Calculated properties

Crystal & Symmetry & Case & Theory & Index of refraction at λ = 193 nm (HSE06) & Double refraction at 193 nm calculated from HSE06 hybrid-functional bands \\
\hline
ordered Mg$_{0.75}$Cd$_{0.25}$S & No. 221 & wavelength: 193 & HSE06 & 3.14 & 0.000 \\
LuBi$_{3}$O$_{6}$ & No. 148 & wavelength: 193 & HSE06 & 2.36 & 0.204 \\
CaYFeO$_{4}$ & No. 36 & wavelength: 193 & HSE06 & 2.15 & 0.407 \\
Tl$_{3}$MoBrF$_{5}$ & No. 8 & wavelength: 193 & HSE06 & 2.30 & 0.365 \\